Simulation summary

compound; symmetry; system; functional; remark; result; experiment
Ac2BiPo; P4/mmm; -; GGA-PBEsol; -; "Allen–Dynes logarithmic average frequency 7.9 meV; λ⟨ω²⟩ 22 meV²"; -
NbC; P63/mmc; -; r²SCAN; -; enthalpy of formation -0.62 eV per atom; NbC (Fm-3m): formation enthalpy -33.4 kcal/mol, or -0.724 eV/atom (298 K)
Mg2PoBr2; R-3m; -; HSE06+D3; -; magnetic moment per atom 0.00 Bohr magnetons per atom; -
Ba2AuBi intermetallic; Fm-3m; carriers: holes; PBEsol, with the gap widened to HSE06's; -; "ion-clamped dielectric constant (Eg increased to the HSE06 value) 19.8; ε_static (Eg widened to the HSE06 value) 35.4"; -
Ru4CuGa3 intermetallic; Im-3m; -; GGA-PBEsol; -; bulk resistivity at room temperature 13.8 uOhm cm; -
tetragonal LaOCl; P4/nmm; -; HSE06, on the structure from r²SCAN; -; HSE06 electronic dielectric constant 3.87; -
Tl17O7Br3; P63/mmc; -; r²SCAN+rVV10; -; "highest hole effective mass in any crystal direction 6.29 m_0; energy separation to the next band at the valence band maximum 0.02 eV; minimum CB to CB+1 separation ΔE_min around the CBM 0.00 eV; minimum splitting between the top two valence bands near the VBM 0.00 eV; absolute CBM offset between spin channels 0.00 eV; magnitude of the exchange splitting of the valence band edge 0.00 eV"; -
cuprite-type dipalladium oxide; -; -; HSE06 with spin-orbit coupling; -; "energy gap Eg from HSE06 with spin-orbit interaction 0.00 eV; HSE06 topological band gap 0.00 eV"; -
potassium silver bromide (KAgBr2); R-3m; -; r²SCAN; without LO-TO splitting; ω_max(Γ) 138 cm^-1; -
K2GeAs2O6; R-3m; -; HSE; -; calculated energy gap 3.85 eV; -
lead thorium sulfide (Pb2ThS4); I-42d; -; r²SCAN+rVV10; -; total (electronic + ionic) dielectric constant 97.6; -
rubidium platinum boride (RbPt2B2); C2/m; wavelength: 633, thickness: 10; PBEsol, for the best-conducting or the mean polarisation; -; "lowest plasmon energy for the electric field along the most conductive direction or averaged over directions 1.34 eV; photon energy at which the imaginary part of the interband dielectric function reaches 1 (highest-conductivity polarization or polarization average) 2.47 eV"; -
chalcopyrite BeGeP2; -; -; DD-r²SCANH with spin-orbit coupling; -; smallest vertical gap relative to the band gap Eg, both from DD-r2SCANH 0.38 eV; -
strontium nickel phosphide (SrNiP); P-6m2; anion: P; r²SCAN; -; energy change on hydrolysis to give PH3 -1.26 eV per H₂O; -
Li3NiNCl; Imm2; -; GGA-PBEsol; -; magnetic moment per atom 0.00 Bohr magnetons per atom; -
lithium lanthanum lead silicide (LiLaPbSi); Cmcm; -; r²SCAN; -; magnetic moment per atom 0.00 Bohr magnetons per atom; -
LiZrAs; Pnma; -; r²SCAN; -; magnetic moment per atom 0.00 Bohr magnetons per atom; -
NaSbTe2; R-3m; -; PBEsol, fully quasi-harmonic; -; average linear CTE at room temperature from full quasi-harmonic PBEsol calculations 26.5 10⁻⁶/K; -
Ca6Ti5GeO18; P21/c; -; r²SCAN; without LO-TO splitting; ω_max(Γ) 820 cm^-1; -
CuC4N3; Pmn21; -; r²SCAN+D4; -; volume 14.8 A^3/atom; -
Cd2SbI; P-4m2; -; DD-r²SCANH with spin-orbit coupling; -; calculated energy gap 1.57 eV; -
BiSF; P212121; -; r²SCAN+rVV10; -; "density 7.52 g/cc; atomisation energy per atom 3.55 eV per atom"; -
La3Po4; I-43d; -; PBEsol, quasi-harmonic to first order; -; "average linear thermal expansion coefficient at room temperature (PBEsol) 16.1 10⁻⁶/K; DFT-PBEsol average linear TEC in the range 300–1000 K 16.5 10⁻⁶/K; thermodynamic Gruneisen parameter γth from PBEsol at room temperature 2.00; thermal pressure coefficient αK_T at room temperature (PBEsol) 2.49 MPa/K"; -
ordered Hg0.5Zn0.5S; I-42d; -; HSE; -; calculated energy gap 1.66 eV; -
barium mercury sulfide (BaHgS2); Pmc21; -; HSE; -; calculated energy gap 1.98 eV; -
YThB2N2; C2/m; -; r²SCAN; -; enthalpy of formation -1.38 eV per atom; -
NbNi3 intermetallic; P63/mmc; -; GGA-PBEsol; -; "phonon-limited resistivity along the most conductive direction at room temperature 22.86 uOhm cm; resistivity anisotropy ρ_max/ρ_min 1.38; Ziman resistivity ρe-ph at T = 77 K 3.02 uOhm cm; phonon-limited TCR at room temperature 0.38 % per K; electron momentum relaxation time at room temperature (Drude model) 16.3 fs; PBEsol plasma energy 3.45 eV"; -
Na2PdAu intermetallic; I4/mmm; -; a learned potential, on a structure that the potential relaxed and DFT didn't; -; "mean atomic volume of the structure optimised with a machine-learned potential and not with DFT 17.93 A^3/atom; ΔEf with both energy and relaxation from an ML potential instead of DFT -0.118 eV per atom; MLIP energy above competing phases (MLIP-relaxed structure, no DFT relaxation) 64 meV/atom"; -
sodium tin selenide (Na2SnSe3); Cmc21; -; r²SCAN; -; ε∞ (r2SCAN) 4.45; -
thallium lanthanum cadmium selenide (TlLaCd2Se4); P-3m1; carriers: electrons; full matrix elements in PBEsol, on HSE06's bands; -; full-matrix-element electron mobility 250 cm²/(V s); -
protactinium ruthenium phosphide (PaRu2P2); P-3m1; -; r²SCAN; -; enthalpy of formation -0.95 eV per atom; -
Ba2AgO2I2; I4/mmm; -; r²SCAN+rVV10; -; magnetic moment per atom 0.00 Bohr magnetons per atom; -